Computed values

MACE-MPA-0 (machine-learned potential) run on hexagonal Mg2InAlO5 [P63/mmc] finished: ΔH_f = -2.61 eV atom⁻¹
DFT (PBEsol) run on tetragonal Ni8CO [P4/mmm] finished: ΔH_f = 0.05 eV atom⁻¹
r2SCAN meta-GGA run on hexagonal boron antimonide [P63mc] (remark: doubtful: it includes the strain energy of another functional's geometry) finished: ΔH_f = 0.30 eV atom⁻¹
PET-MAD-S 1.6+D3(BJ) (machine-learned potential) run on monoclinic Li2ScBiS4 [C2/m] finished: ΔH_f = -1.53 eV atom⁻¹
MACE-MPA-0 (machine-learned potential) run on MoReS4 [P-6m2] (remark: doubtful: it includes the strain energy of another functional's geometry) finished: ΔH_f = -0.59 eV atom⁻¹
DFT (PBEsol) run on Al5PAs4 [R3m] finished: ΔH_f = -0.46 eV atom⁻¹
DFT (PBEsol) run on monoclinic Mg2Cd3Co3O8 [Pm] (remark: not the ground state) finished: ΔH_f = -1.22 eV atom⁻¹
DFT (PBE) run on tetragonal TaNbS5 [I4mm] finished: ΔH_f = -0.54 eV atom⁻¹
DFT (PBE) run on PbTi2SnSe6 [P4/mmm] finished: ΔH_f = -0.54 eV atom⁻¹
PET-OMAD-S (machine-learned potential) run on orthorhombic ZrNbN2 [Pmm2] finished: ΔH_f = -1.47 eV atom⁻¹
PW91 run on rhombohedral Ir6GeAs [R-3m] (remark: doubtful: it includes the strain energy of another functional's geometry) finished: ΔH_f = 0.34 eV atom⁻¹
MACE-MPA-0 (machine-learned potential) run on tetragonal TiCrC2 [P4/mmm] (remark: not the ground state) finished: ΔH_f = -0.40 eV atom⁻¹